First-principles data

Calculations on Th3Ga4 (Immm) with DFT-PBE yield a V/N of 24.5 Å^3/atom.